Ta2Rh3Zn (space group P-3m1) by r²SCAN → C_abs/V of a small sphere in water (400–700 nm) 11 μm²/μm³, C_abs/V of a small sphere in water (700–1350 nm) 5.0 μm²/μm³
HfZrZn2 (space group P4/mmm) by r²SCAN → CIELAB lightness L* 80, redness (a*) -2, yellowness (b*) 2, chroma in the CIE L*a*b* colour space 3
BaLa4Se5 (space group C2/m) by r2SCAN+rVV10 → minimum lanthanum–selenium bond distance d_min 3.02 Å, minimum barium–selenium bond distance d_min 3.16 Å
Cr2Pt9Ag (space group P4/mmm) by r²SCAN → maximum spin moment within an atomic sphere 3.17 μ_B
La6CSe3S2 (space group C2/m) by r2SCAN+rVV10 → formation energy -2.03 eV/atom
AlCrV2O6 (space group R3) by r2SCAN+U → opposite-spin valence band edge below the VBM 1.24 eV, opposite-spin conduction band edge above the CBM 1.20 eV
C10H32CoN6O16S2 (space group P-1) by HSE → maximum magnitude of the atomic-sphere moment μ(Co) 2.66 μ_B
Sr2In3Al (space group P3m1) by r²SCAN (remark: metallic, and in good metals electrons carry most of the heat) → Pugh ratio (K/G) 1.23, longitudinal speed of sound 4.03 km/s, transverse speed of sound 2.51 km/s, mean sound speed 2.77 km/s, Debye temperature TD 269 K, glass limit of κ_lat 0.54 W/mK